Simulation summary

Task: estimate the HSE result for the complex formed by a Ca-on-Y substitution and a N-on-O substitution in bixbyite yttrium(III) oxide (charge +1, spin 1/2, on the Y site with 6 O at a mean 2.28 Å, about C1 symmetry, nucleus: Y with 6 O at 2.24 to 2.35 Å, 5.01 Å from the atom with the most spin) (remark: the isotropic part lacks core polarization).
Answer: A_iso(⁸⁹Y) -1.64 MHz and anisotropic ⁸⁹Y hyperfine parameter b (A∥ = a + 2b) -0.18 MHz